formula	symmetry	system	theory	remark	result
beta-trisilicon tetranitride	-	Ge$_{\mathrm{N}}$, on N bonded to 3 Si at 1.73 Å on average, magnetization 1 μB per cell at charge 0 and 0 μB per cell at charge -1, not the lowest-energy form at charge -1	r2SCAN meta-GGA	one charge is never the lowest (negative U); such energies were too low in their lab check	vertical transition energy for radiative electron capture, initial charge state 0 0.71 eV; vertical absorption energy for exciting an electron from the defect at charge -1 to the conduction band 2.12 eV; vertical optical emission energy, defect to valence band, charge -1 before capture 2.87 eV; vertical photoionization energy for hole emission from charge state 0 4.28 eV
diamond cubic elemental silicon	Fd$\bar{3}$m, cubic	Sn$_{\mathrm{Si}}$–V$_{\mathrm{Si}}$, total magnetic moment 1 μB for q = +1 and 2 μB for q = 0	DD-r²SCAN	it has rearranged away from the named sites; the spin is unsure; such values missed their lab check	vertical transition energy for radiative electron capture, initial charge state +1 0.93 eV; vertical absorption energy for exciting an electron from the defect at charge 0 to the conduction band 0.99 eV; vertical optical emission energy, defect to valence band, charge 0 before capture 0.16 eV; vertical photoionization energy for hole emission from charge state +1 0.22 eV
monoclinic hafnium(IV) oxide	P2$_{1}$/c, monoclinic	N$_{\mathrm{O}}$, on O bonded to 3 Hf at 2.08 Å on average, magnetization 1 μB per cell at charge +2 and 0 μB per cell at charge +1, not the lowest-energy form at charge +2	HSE06 hybrid DFT	one charge is never the lowest (negative U); the host also self-traps holes; such energies were too low in their lab check	vertical optical emission energy, defect to valence band, charge +1 before capture 0.26 eV; vertical photoionization energy for hole emission from charge state +2 2.95 eV
zircon-type hafnium(IV) silicate	-	V$_{\mathrm{Hf}}$, total magnetic moment 0 μB for q = 0 and 1 μB for q = -1	r2SCAN meta-GGA	one charge is never the lowest (negative U); such energies were too low in their lab check	vertical transition energy for radiative electron capture, initial charge state 0 1.06 eV; vertical photoionization energy for hole emission from charge state 0 4.93 eV
4H-SiC	P63mc	interstitial Ir, net spin 1 μB at charge +2 and 0 μB at charge +1, in a metastable form at charge +1	r2SCAN meta-GGA	one charge is never the lowest (negative U); a lower electronic state was found; such energies were too low in their lab check	vertical transition energy for radiative electron capture, initial charge state +2 0.77 eV; vertical absorption energy for exciting an electron from the defect at charge +1 to the conduction band 2.06 eV; vertical optical emission energy, defect to valence band, charge +1 before capture 0.55 eV; vertical photoionization energy for hole emission from charge state +2 1.84 eV
m-zirconium(IV) oxide	-	Mo$_{\mathrm{Zr}}$, total magnetic moment 1 μB for q = +1 and 2 μB for q = 0	HISS	such values missed their lab check	vertical transition energy for radiative electron capture, initial charge state +1 2.04 eV; vertical absorption energy for exciting an electron from the defect at charge 0 to the conduction band 4.27 eV
alpha-quartz silicon(IV) oxide	P3$_{2}$21, trigonal	Te$_{\mathrm{O}}$, total magnetic moment 1 μB for q = +3 and 2 μB for q = +2	HISS	it has rearranged away from the named sites; an unsure charge correction; such values missed their lab check	vertical transition energy for radiative electron capture, initial charge state +3 5.23 eV; vertical photoionization energy for hole emission from charge state +3 3.75 eV
beta-Ga2O3	C2/m	Te on O's site, on the O site with 4 Ga neighbours at a mean 2.01 Å, net spin 0 μB at charge +6 and 1 μB at charge +5, in a metastable form at charge +5	DD-r²SCAN	it has rearranged away from the named sites; the same atoms are lower as another defect; one charge is never the lowest (negative U); an unsure charge correction; the host also self-traps holes; such values missed their lab check	vertical optical emission energy, defect to valence band, charge +5 before capture 0.48 eV
ordered Hf$_{0.5}$Zr$_{0.5}$O$_{2}$	Pc, monoclinic	Pt$_{\mathrm{Hf}}$, total magnetic moment 1 μB for q = -1 and 0 μB for q = -2, metastable configuration at q = -1	DD-r²SCAN	such values missed their lab check	vertical transition energy for radiative electron capture, initial charge state -1 2.56 eV; vertical absorption energy for exciting an electron from the defect at charge -2 to the conduction band 4.99 eV
c-diindium trioxide	-	V$_{\mathrm{O}}$–H$_{\mathrm{i}}$, total magnetic moment 0 μB for q = +3 and 1 μB for q = +2	HSE06 hybrid DFT	one charge is never the lowest (negative U); the pair isn't bound at some charges; the host also self-traps holes; such energies were too low in their lab check	vertical optical emission energy, defect to valence band, charge +2 before capture 1.76 eV
wurtzite GaN	P63mc	Sc on Ga's site next to a vacancy of N, net spin 1 μB at charge +2 and 0 μB at charge +1	DD-r²SCAN	such values missed their lab check	vertical transition energy for radiative electron capture, initial charge state +2 2.13 eV; vertical photoionization energy for hole emission from charge state +2 1.56 eV
alpha-aluminum(III) oxide	R$\bar{3}$c, rhombohedral	Se$_{\mathrm{O}}$, total magnetic moment 1 μB for q = +5 and 0 μB for q = +4	HISS	it has rearranged away from the named sites; an unsure charge correction; such values missed their lab check	vertical transition energy for radiative electron capture, initial charge state +5 6.45 eV; vertical absorption energy for exciting an electron from the defect at charge +4 to the conduction band 9.25 eV; vertical optical emission energy, defect to valence band, charge +4 before capture 0.20 eV; vertical photoionization energy for hole emission from charge state +5 3.00 eV